With RPBE//rev-vdW-DF2, we obtain for the elementary step CH₃CH(CH₂)OH* + * → CH₃C(CH₂)OH* + H* on Ru(0001) (remark: not checked against measurements) a ΔrE for separately adsorbed species of -0.18 eV.
Calculations on the reaction Mo(C6H6)2 → C12H11Mo* + H* (by C-H scission) at a full inhibitor layer of bis(dimethylamino)dimethylsilane (bound by SiMe2(NMe2)2 → SiC6H17N2* + ½ H2; 2.0 per nm²) on bare molybdenum(110) (1.54 nm² cell) with r²SCAN+rVV10 (remark: not checked against measurements; a structure isn't fully relaxed; the inhibitors move aside, over an unknown barrier) yield a reaction energy to the adsorbed products, relative to the separated reactants of 0.43 eV.